First-principles data

r²SCAN+rVV10 predicts that tetragonal RbMnTe₂ (I-4m2) has a bare conduction-electron plasma energy Ep of 2.27 eV, a minimum Drude plasma frequency over polarization directions of 1.59 eV, a lowest plasmon frequency of 1.43 eV, a transparency window width above the plasmon energy of 0.98 eV, an opaque-surface solar absorptance α_sol of 72 % and a visible light transmission (VLT) through a 10 nm film of 91 %. r²SCAN predicts that D019 TiCo₃ (P6₃/mmc) has a bare conduction-electron plasma energy Ep of 4.21 eV, a minimum Drude plasma frequency over polarization directions of 3.45 eV, a lowest plasmon frequency of 12.20 eV, an opaque-surface solar absorptance α_sol of 39 %, a visible light transmission (VLT) through a 10 nm film of 10 % and a width of the hyperbolic region of 0.00 eV. r²SCAN predicts that Pd5PtCu6 (Cmmm) has a bare conduction-electron plasma energy Ep of 5.48 eV, a plasmonic FOM (−Re ε/Im ε) at 633 nm of 0.42, an opaque-surface solar absorptance α_sol of 35 %, a visible light transmission (VLT) through a 10 nm film of 25 %, a width of the hyperbolic region of 0.00 eV and a mean interband ε″ (800–2500 nm) of 25. r²SCAN gives tetragonal La₂Pt₄Zn₃In (P-4m2) a bare conduction-electron plasma energy Ep of 4.34 eV, a minimum Drude plasma frequency over polarization directions of 3.93 eV, a lowest plasmon frequency of 11.18 eV, a plasmonic FOM (−Re ε/Im ε) at 633 nm of 0.47, an opaque-surface solar absorptance α_sol of 37 % and a visible light transmission (VLT) through a 10 nm film of 37 %. r²SCAN predicts that tetragonal Ca₄MgAg₃ (P4/mmm) has a bare conduction-electron plasma energy Ep of 5.74 eV, a minimum Drude plasma frequency over polarization directions of 5.61 eV, a lowest plasmon frequency of 9.95 eV, a plasmonic FOM (−Re ε/Im ε) at 633 nm of 0.98, an opaque-surface solar absorptance α_sol of 29 % and a visible light transmission (VLT) through a 10 nm film of 52 %. r²SCAN gives triclinic Ag₄Zn₃Al₂ (P-1) a bare conduction-electron plasma energy Ep of 7.00 eV, a minimum Drude plasma frequency over polarization directions of 6.42 eV, a lowest plasmon frequency of 11.43 eV, a plasmonic FOM (−Re ε/Im ε) at 633 nm of 0.41, an opaque-surface solar absorptance α_sol of 28 % and a visible light transmission (VLT) through a 10 nm film of 15 %. r²SCAN predicts that monoclinic Nb₂NiGe₂ (C2/m) has a bare conduction-electron plasma energy Ep of 2.22 eV, a minimum Drude plasma frequency over polarization directions of 2.13 eV, a lowest plasmon frequency of 19.77 eV, an opaque-surface solar absorptance α_sol of 45 %, a visible light transmission (VLT) through a 10 nm film of 22 % and a width of the hyperbolic region of 0.00 eV. r²SCAN+rVV10 gives tetragonal BaCuBi₂ (P4/nmm) a bare conduction-electron plasma energy Ep of 4.90 eV, a minimum Drude plasma frequency over polarization directions of 1.41 eV, a lowest plasmon frequency of 11.60 eV, an opaque-surface solar absorptance α_sol of 45 %, a visible light transmission (VLT) through a 10 nm film of 57 % and a width of the hyperbolic region of 0.65 eV. r²SCAN gives orthorhombic CaLaAgSi₃ (Fmmm) a bare conduction-electron plasma energy Ep of 3.04 eV, a minimum Drude plasma frequency over polarization directions of 2.21 eV, a lowest plasmon frequency of 13.46 eV, an opaque-surface solar absorptance α_sol of 54 %, a visible light transmission (VLT) through a 10 nm film of 27 % and a width of the hyperbolic region of 0.00 eV. r²SCAN gives orthorhombic La₂Rh₂Ga (Immm) a bare conduction-electron plasma energy Ep of 3.73 eV, a minimum Drude plasma frequency over polarization directions of 2.93 eV, a lowest plasmon frequency of 12.00 eV, an opaque-surface solar absorptance α_sol of 44 %, a visible light transmission (VLT) through a 10 nm film of 28 % and a width of the hyperbolic region of 0.00 eV. r²SCAN predicts that Mg7Ag (I4/mmm) has a bare conduction-electron plasma energy Ep of 7.68 eV, a lowest plasmon frequency of 10.49 eV, a plasmonic FOM (−Re ε/Im ε) at 633 nm of 3.2, an opaque-surface solar absorptance α_sol of 11 %, a visible light transmission (VLT) through a 10 nm film of 25 % and a width of the hyperbolic region of 0.00 eV. r²SCAN gives La2Pd4SnGe3 (P-4m2) a bare conduction-electron plasma energy Ep of 4.66 eV, a minimum Drude plasma frequency over polarization directions of 3.44 eV, a lowest plasmon frequency of 12.72 eV, a plasmonic FOM (−Re ε/Im ε) at 633 nm of 0.31, an opaque-surface solar absorptance α_sol of 41 % and a visible light transmission (VLT) through a 10 nm film of 38 %. r²SCAN predicts that orthorhombic La₂NiRu (Amm2) has a bare conduction-electron plasma energy Ep of 2.48 eV, a minimum Drude plasma frequency over polarization directions of 1.77 eV, a lowest plasmon frequency of 10.18 eV, a plasmonic FOM (−Re ε/Im ε) at 633 nm of 0.15, an opaque-surface solar absorptance α_sol of 38 % and a visible light transmission (VLT) through a 10 nm film of 17 %. r²SCAN gives hexagonal MgV₄GaC₂ (P-6m2) a bare conduction-electron plasma energy Ep of 2.72 eV, a minimum Drude plasma frequency over polarization directions of 1.44 eV, a lowest plasmon frequency of 13.24 eV, an opaque-surface solar absorptance α_sol of 46 %, a visible light transmission (VLT) through a 10 nm film of 24 % and a width of the hyperbolic region of 0.00 eV. r²SCAN gives Sc2NiAs (Amm2) a bare conduction-electron plasma energy Ep of 3.00 eV, a minimum Drude plasma frequency over polarization directions of 2.06 eV, a lowest plasmon frequency of 16.19 eV, an opaque-surface solar absorptance α_sol of 51 %, a visible light transmission (VLT) through a 10 nm film of 24 % and a width of the hyperbolic region of 0.11 eV. r²SCAN gives triclinic AgAu₃Zn (P-1) a bare conduction-electron plasma energy Ep of 7.40 eV, a minimum Drude plasma frequency over polarization directions of 6.87 eV, a plasmonic FOM (−Re ε/Im ε) at 633 nm of 3.3, an opaque-surface solar absorptance α_sol of 18 %, a visible light transmission (VLT) through a 10 nm film of 47 % and a width of the hyperbolic region of 0.00 eV.